First-principles data

PBEsol run on orthorhombic Ag1 Cu2 Pt1 in Pmm2, (1 1 0) facet, 8.8 Å thick film (remark: doubtful) finished: N(E) within ~0.2 eV of EF = 0.426 states/eV per atom
PBEsol run on orthorhombic Al2 Cu1 in Immm finished: N(E) within ~0.2 eV of EF = 0.357 states/eV per atom
PBEsol+SOC run on cubic palladium in Fm-3m, (1 1 1) facet, 4.5 Å thick film finished: N(E) within ~0.2 eV of EF = 2.221 states/eV per atom
WC run on SrFe2As2 in I4/mmm (remark: doubtful) finished: N(E) within ~0.2 eV of EF = 0.625 states/eV per atom
WC run on orthorhombic manganese monophosphide in Pnma, (0 0 1) facet, 11.6 Å thick film finished: N(E) within ~0.2 eV of EF = 0.645 states/eV per atom, spin polarization near the Fermi level = -26.35 %, max. atomic spin moment ms = 1.983 μ_B
PBE run on AgCuAl in I4mm, (100) surface, 14.2 Å film (remark: doubtful) finished: N(E) within ~0.2 eV of EF = 0.309 states/eV per atom
PBEsol run on iron ditelluride, film with its surfaces parallel to the (010) planes, ~9 Å thick finished: N(E) within ~0.2 eV of EF = 0.975 states/eV per atom, spin polarization near the Fermi level = -43.56 %, max. atomic spin moment ms = 1.405 μ_B
PBEsol run on trigonal potassium hexafluororhodate(IV) in P-3m1, (10-10) facet, 9.9 Å thick film finished: N(E) within ~0.2 eV of EF = 0.816 states/eV per atom, spin polarization near the Fermi level = -98.00 %, max. atomic spin moment ms = 0.524 μ_B
PBE+D3(BJ) run on rhombohedral Al2 Cu1 S4 in R3m, 2D slab, layer count 2 finished: N(E) within ~0.2 eV of EF = 0.301 states/eV per atom
rev-vdW-DF2 run on trigonal S1 Sn1 Te1 in P3m1, 2D slab, thickness 1 layer finished: N(E) within ~0.2 eV of EF = 0.432 states/eV per atom
rev-vdW-DF2 run on tetragonal Fe2 S1 Se1 in P4mm, 2D slab, layer count 2 (remark: doubtful) finished: N(E) within ~0.2 eV of EF = 0.615 states/eV per atom
r2SCAN run on tetragonal O4 Ti1 V1 in P-421m, (1 0 0) facet, 6.8 Å thick film (remark: doubtful) finished: N(E) within ~0.2 eV of EF = 0.219 states/eV per atom, spin polarization near the Fermi level = 99.32 %